Simulation summary

| crystal | space group | functional | refractive index at long wavelengths | electronic permittivity | refractive index at 589 nm | birefringence at long wavelengths | birefringence at 589 nm | onset of direct absorption at 1 per μm [eV] |
|---|---|---|---|---|---|---|---|---|
| Li2TaO3 | C2/m | r2SCAN shifted to the HSE06 gap | 2.20 | 4.86 | 2.79 | 0.556 | 1.453 | 2.04 |